Simulation summary

r2SCAN+rVV10 with HSE06 band edges gives an aluminum atom occupying a zinc lattice site (Al_Zn) in Cd2ZnTe3 (cadmium zinc telluride) (Cc) a (+/0) CTL above the VBM of 1.75 eV and a (+/0) CTL below the CBM of 0.01 eV.
r2SCAN meta-GGA predicts that the (100) surface of VRhZn (P4/nmm) (ending in VRhZn over VRhZn) has an out-of-plane displacement of outer vanadium atoms (positive away from the slab centre) of -0.09 Å, an out-of-plane displacement of outer rhodium atoms (positive away from the slab centre) of 0.17 Å and an out-of-plane displacement of outer zinc atoms (positive away from the slab centre) of -0.06 Å.
r2SCAN+rVV10 with HSE06 band edges predicts that an arsenic atom occupying a selenium lattice site (As_Se) in NaDySe2 (sodium dysprosium selenide) (R-3m) (growth conditions giving the lowest defect formation energy) (remark: further charges may be stable) has a charge-state 0 formation energy (EF at the VB maximum) of 1.14 eV and a charge-state -1 formation energy (EF at the VB maximum) of 2.17 eV.
HSE06 hybrid DFT gives the (10-10) face of LaFeN2 (lanthanum iron nitride) (P3_121) (top layer N, then La, from the bulk band edges) an EA of 1.64 eV.
r2SCAN meta-GGA predicts that the monoclinic AlNbO4(111) surface (top layer O, then NbO and Al) has an azimuthally averaged tensile surface stress of -0.7 N/m.
r2SCAN with HSE06 band edges gives S vacancy in Cu2HgGeSe2S2 (C2) (in the growth that favours it most) a formation energy with the Fermi level at midgap of 0.85 eV.
r2SCAN meta-GGA predicts that the SrGe2O5(100) surface (C2/c) (top layer O, then O and SrGe2O, from the bulk band edges) has an EA of 3.72 eV.
r2SCAN meta-GGA gives the (001) surface of CrTaF6 (I4/mmm) (ending in F over CrTaF4) an out-of-plane displacement of outer fluorine atoms (positive away from the slab centre) of -0.04 Å.